Calculated properties

Compound & Symmetry & System & Theory & Remark & Result \\
\hline
polar Pca2₁ HfO₂ containing Sr on 6.25% of cation sites together with compensating O-site vacancies on 3.12% of O sites & - & (001) film at -2% biaxial strain, one quasi-random Hf30Sr2O62 cell & HSE06 on r²SCAN+rVV10 geometries & not checked against measurements & theoretical VBM–CBM gap (counting any defect levels) 5.27 eV \\
a-InGaZnO (In:Ga:Zn = 2:2:1) & - & Ga atom (bonded to 4 O; 2.54 Å from the defect) at interstitial H (charge +1; as a hydroxyl; nearest metals Ga at 2.5 Å, Ga at 2.5 Å, In at 2.6 Å, Ga at 2.7 Å and In at 3.1 Å) & HSE06 on r²SCAN geometries & such values missed their lab check; a learned potential made the glass & ⁷¹Ga NMR quadrupolar coupling parameter C_Q -12.5 MHz \\
amorphous In-Ga mixed oxide with a molar In-to-Ga ratio of 2:1 & - & O atom (bonded to 4 In at 2.12 to 2.25 Å), defect-free, quenched sample 2 & r²SCAN with semicore states & such values missed their lab check; a learned potential made the glass; the sign means little, as η is near 1 & ¹⁷O quadrupole coupling C_Q (eQV_zz/h) 1.91 MHz \\
wurtzite Al0.75Sc0.25N with Si on 4.17% of the cation sites and C on 4.17% of the anion sites & - & stress-free, one quasi-random Al34Sc12Si2C2N46 cell & r2SCAN meta-GGA & - & piezoelectrically stiffened longitudinal sound velocity along the c axis 9.34 km/s \\
a (001) superlattice of rutile TiO2 and SiO2 & - & 2 and 2 cation planes in turn, stress-free, space group P-421m & HSE06 on r²SCAN+rVV10 geometries & not checked against measurements & theoretical VBM–CBM gap 3.35 eV \\
reaction SiCl₂(C₂H₄)(g) + e⁻ → SiCl₂(g) + C₂H₄⁺(g) + 2e⁻ & - & - & PBE0-D3(BJ)//ωB97X-D3(BJ) & not checked against measurements & thermochemical threshold at 0 K 11.37 eV \\
NH₂⁻ + H dissociation channel of electron attachment to an isolated NH₃ molecule & - & - & CCSD(T)//ωB97X-D3(BJ) & not checked against measurements & thermochemical threshold at 0 K 3.81 eV \\
α-quartz silicon dioxide & P3₂21 & interstitial silver (Agᵢ), net spin 1 μB at charge 0 and 0 μB at charge -1, in a metastable form at charge -1 & r2SCAN meta-GGA & one charge is never the lowest (negative U); such energies were too low in their lab check & photon energy of vertical emission on electron capture at charge 0, if radiative 0.33 eV; Franck-Condon photoionization energy for electron release from charge -1 2.87 eV; vertical luminescence energy for valence-band hole capture, initial defect charge -1 3.73 eV; E_abs for hole photoemission to the valence band from q = 0 (vertical) 6.28 eV \\
wurtzite ZnO co-doped with Na (8.33% of cation sites) and In (8.33% of cation sites) & - & stress-free, one quasi-random Zn40Na4In4O48 cell, single domain & HSE06 hybrid DFT & not checked against measurements & C11 188 GPa; C12 108 GPa; C13 93 GPa; C33 174 GPa; C44 39 GPa \\
gas-phase oxidative addition RhCp + CH3OH → RhH(CH3O)Cp & - & - & transition-state theory with Eckart tunneling on CCSD(T)//ωB97X-D3(BJ) & the same calculation in ωB97M-V missed its lab check on rates; needs a change of spin, so may be far slower; may be far slower at low pressure; its basis overbinds saddles with such heavy atoms, so the barrier is probably too low & log10(k∞/cm³ molecule⁻¹ s⁻¹) at 100 °C on the singlet surface -11.9; log10(k∞/cm³ molecule⁻¹ s⁻¹) at 200 °C on the singlet surface -12.4; log10(k∞/cm³ molecule⁻¹ s⁻¹) at 300 °C on the singlet surface -12.8; log10(k∞/cm³ molecule⁻¹ s⁻¹) at 400 °C on the singlet surface -13.0 \\
zinc blende GaN with Zn on 25% of the cation sites and Zr on 25% of the cation sites & - & stress-free, one quasi-random Ga24Zn12Zr12N48 cell & HSE06 on r²SCAN+rVV10 geometries & not checked against measurements & ΔE vs. wurtzite (B4) 45.9 meV per formula unit \\
a free-standing (010) film of 2 cation layers cut from polar orthorhombic (Pca21) ZrO2 & - & polar axis c, with 2 H2O taken up on each face per 27 Å² cell & LDA on r²SCAN+rVV10 geometries & not checked against measurements; sensitive to the arrangement of H & absolute difference in E_vac between the top and bottom surfaces 0.00 eV \\
clean GaAs(001) β2(2×4) & - & reaction In(CH3)3(g) → In(CH3)2* + CH3* (dissociative adsorption) at the two atoms of one dimer (bare As and bare As), the dimer is a top one, 2.55 nm² cell & rev-vdW-DF2//r²SCAN+rVV10 & r2SCAN+rVV10 missed its lab check on barriers & barrier height referenced to the adsorbed state 1.12 eV; ΔE‡ measured from the infinitely separated reactants 0.54 eV; reverse activation barrier Ea(rev) 1.78 eV; effective energy barrier (largest climb from any state to any later state on the path) 1.12 eV \\
individual Au atom on the (100) surface of Cu & - & - & r²SCAN+rVV10 & this method missed its lab check on metal adatoms & Eb of the adatom relative to the free atom (negative = bound) -3.777 eV \\
Zr(NEtMe)4 adsorbed on Si(100)-(2×1), with one H on each dimer atom & - & coverage 0.42 per nm², intact & r²SCAN+rVV10 & - & shortest nonbonded Zr···H distance between adsorbate Zr and surface H 3.24 Å; largest change in Zr-N bond length on adsorption 0.012 Å \\
Al(CH₃)₃F* → Al(CH₃)₂F* + CH₃* on Mo(321) & - & - & harmonic transition-state theory on rev-vdW-DF2 & this method missed its lab check on barriers; a bond is so stretched that an adsorbate may be little more than its pieces; the barrier may be far too high, as the path may not begin at the reactant's lowest pose; the path may not begin at the reactant's pose & 200 °C forward rate constant, log10(k/s⁻¹) 9.4; 300 °C forward rate constant, log10(k/s⁻¹) 10.2; 400 °C forward rate constant, log10(k/s⁻¹) 10.7 \\
monoclinic (P21/c) ZrO2 with Ge on 6.25% of the cation sites & - & clamped to the polar phase's (111) plane at -2% biaxial strain, in its own lowest orientation, one quasi-random Zr30Ge2O64 cell & r²SCAN+rVV10 & not checked against measurements; the monoclinic phase is strongly distorted & ΔE relative to the polar Pca2_1 film -23.9 meV per formula unit \\
antipolar orthorhombic (Pbca) Hf0.5Zr0.5O2 with La on 6.25% of the cation sites, Sc on 6.25% of the cation sites and compensating vacancies on 3.12% of the O sites & - & stress-free, one quasi-random Hf14Zr14La2Sc2O62 cell & DFT-LDA & not checked against measurements & shortest pseudocubic lattice parameter 4.985 Å; length of the middle pseudocubic axis 5.065 Å; longest pseudocubic lattice constant 5.208 Å \\
N₂H₄* → NH₂NH* + H* on Cp-precovered Ru(0001) (1.3 Cp/nm²) & - & 1.59 nm² cell & harmonic transition-state theory on rev-vdW-DF2 & this method missed its lab check on clean surfaces' barriers; any barrier to entering the layer is left out & log10 of the reactive uptake coefficient at 300 °C, excluding site blocking by the layer 0.0 \\
one Cu atom on free-standing monolayer 1H-WS2 with two neighbouring S vacancies in the upper face & - & at the transition state for passing through & r²SCAN+rVV10 & - & deformation energy, E_def, of the 2D sheet 5.08 eV \\
gas-phase reaction Al3H3(CH3)6 → 3 AlH(CH3)2 & - & - & rev-vdW-DF2//PBE0-D3(BJ) & not checked against measurements & heat of dissociation at 298 K 228.8 kJ mol⁻¹ \\
the gas-phase dissociation Ti(SiCl3)Cl3 → TiCl3 + SiCl3 & - & - & PBE0-D3(BJ)//ωB97X-D3(BJ) & not checked against measurements & dissociation energy at 0 K 1.69 eV \\
Ti adatom on freestanding monolayer β-antimonene & - & - & HSE06 hybrid DFT & such sites, shapes and spins missed their lab check & net magnetic moment from spin at q = +1 1 μ_B; distance from Ti to the nearest Sb atom, charge state q = +1 2.74 Å; Bader charge of Ti for the defect in charge state +1 1.26 e; net magnetic moment from spin at q = 0 2 μ_B; distance from Ti to the nearest Sb atom, charge state q = 0 2.71 Å; Bader charge of Ti for the defect in charge state 0 1.14 e \\
single Mn adatom on suspended graphene containing a divacancy with its 4 edge atoms alternately replaced by N and O & - & - & rev-vdW-DF2 on r²SCAN+rVV10 geometries & the same calculation in r2SCAN+rVV10 missed its lab check & Eb at the lowest-energy site, relative to the free atom (positive = bound) 2.77 eV; transition-state energy relative to the isolated atom, for passage through the sheet -2.51 eV; energy relative to an adatom on the pristine sheet at its deepest site -2.57 eV; energy at the through-sheet saddle point with respect to an adatom on the defect-free sheet -2.31 eV \\
a-InGaZnO (In:Ga:Zn = 2:3:1) & - & Zn atom (bonded to 4 O; 3.52 Å from the defect) at an O vacancy holding one H (charge -1; as H on metal; the missing O was bonded to 1 In and 2 Ga; nearest metals Ga at 2.0 Å, In at 2.1 Å, Ga at 2.2 Å, Ga at 2.6 Å and Ga at 3.4 Å) & HSE06 on r²SCAN geometries & such values missed their lab check; a learned potential made the glass; it may ionize in a larger cell; metals trap two of the electrons, and in HSE06 such forms are almost never as stable as charge +1 & QCC C_Q for Zn-67 -34.7 MHz \\
InGaZnO₄ (indium gallium zinc oxide) & P2/m & tungsten-vacancy pair (W(In)–Vac(In)), Ga and Zn ordered in rows, charge +2, spin 1, on the In site with 6 O at a mean 2.19 Å and the In site with 6 O at a mean 2.19 Å, about C2 symmetry, nucleus: O with 2 Ga at 1.90 Å and 1 Zn at 1.99 Å, 2.85 Å from the atom with the most spin, mean of 2 alike & r²SCAN on HSE06 geometries & - & CQ(¹⁷O) 4.87 MHz; N↑ − N↓ in the atom's Voronoi cell 0.051 electrons \\
reactant complex (RC) for the ligand-exchange reaction HfCl₄ + Zn(C₂H₅)₂ → Hf(C₂H₅)Cl₃ + Zn(C₂H₅)Cl in the gas phase & - & singlet & PW6B95-D3(BJ)//ωB97X-D3(BJ) & not checked against measurements & ΔH_298 with respect to the isolated reactants -32.5 kJ mol⁻¹ \\
ZnO (zinc(II) oxide) & P6₃mc & wurtzite structure, in shear on (10-10) along [0001], other stresses relaxed & r2SCAN meta-GGA & not checked against measurements; in r2SCAN an instability sets in before the peak & γ_eng at τ_peak 32.6 % \\
sinoite (disilicon dinitride oxide) & - & zinc incorporated on the silicon sublattice (Zn(Si)), charge -1, spin 1/2, about C1 symmetry, nucleus: O with 2 Si at 1.62 to 1.63 Å, 2.66 Å from the atom with the most spin & DD-PBE0 on HSE06 geometries & - & a_iso(¹⁷O) -11.1 MHz; uniaxial hyperfine constant b of the oxygen-17 nucleus (A∥ = a + 2b) -3.28 MHz; CQ(¹⁷O) -5.30 MHz; N↑ − N↓ in the atom's Voronoi cell 0.017 electrons \\
the reaction Al(CH3)I* → Al(CH3)* + I* on Al/Sc-terminated Al3Sc(111) & - & - & r²SCAN+rVV10//rev-vdW-DF2 & this method puts whole depositions too far uphill & reaction energy relative to isolated adsorbed species, without coadsorbate interactions -0.20 eV \\
HfO₂ (hafnium dioxide) & Pca2₁ & lithium incorporated on the hafnium sublattice (Li(Hf)) & DD-RSH-CAM & this charge state isn't settled & shortest Li–O separation, defect charge +3 1.78 Å; distance of the Li atom from the lattice site, charge +3 0.63 Å \\
a-Si₃N₄ surface bearing 4.3 NH₂ groups and 4.3 NH groups per nm² & - & reaction [C4H10N]H* + HfCp(NMe2)3 → [C4H10N]Hf(C5H5)(NMe2)2* + HNMe2 (HfCp(NMe2)3 = (cyclopentadienyl)tris(dimethylamido)hafnium) at a full inhibitor layer of butylamine (bound by BuNH2 → C4H11N*; 1.7 per nm²), less one molecule per cell,, 1.16 nm² cell & ωB97M-V//r²SCAN+rVV10 & not checked against measurements; its edge-sharing tetrahedra may be unusually reactive; one patch of a glass that a learned potential made; the slab has a lower form & transition-state level, with the zero of energy at the separated reactants -0.55 eV; surface reaction barrier starting from the adsorbed state 0.76 eV; ΔE, separated reactants → adsorbed products -1.07 eV; E(separated products) − E(separated reactants) -1.04 eV \\